ordered Ga0.2Al0.8Sb (space group R3m, #160) / PBEsol (remark: without LO-TO splitting) / top optical phonon 325 cm⁻¹
Y3Hf2ZrP6 (space group C2/m, #12) / HSE06 / calculated band gap 0.0 eV
Ti4NiPd (space group Cmmm) / PBEsol / bulk modulus 155 GPa
TaW3N4 (space group Cmm2, #35) / PBEsol (remark: without LO-TO splitting) / top optical phonon 592 cm⁻¹
OsIn3 (space group P4_2/mnm, #136) / HISS / volume 22 Å³ per atom
wolframite-type indium vanadate (space group P2/c, #13) / PBEsol+DMFT / largest lasting moment of a d shell in the paramagnet 0.000 μB / largest instantaneous moment of a d shell 1.454 μB
GaAl2BP4 (space group P3m1, #156) / GFN1-xTB (tight binding) / volume 19 Å³ per atom
Ti4Mo (space group I4/m, #87) / mBEEF / calculated band gap 0.0 eV
L12 CrPt3 (space group Pm-3m), -1.5% biaxial strain in the (001) plane / LDA / net moment 0.6 μB per atom [lab value: unstrained CrPt3 (Cu3Au type, Pm-3m): saturation moment per atom = 0.545 μB (0 K, ordered state)]
VIrSb (space group F-43m, #216), at 2.5 GPa / HSE06 / net moment 0.3 μB per atom
Ca2RhGaN (space group P4/mmm, #123) / vdW-DF3-opt1 / calculated band gap 0.0 eV
Ti3TaZn2 (space group P-3m1, #164) / PBEsol (remark: doubtful) / resistivity from phonons at 300 K (in the basal plane) 96.07 μΩ cm / resistivity from phonons at 300 K (along c) 82.27 μΩ cm / electron-phonon coupling constant λ 0.769 / electrons' mean free path at 300 K 1.491 nm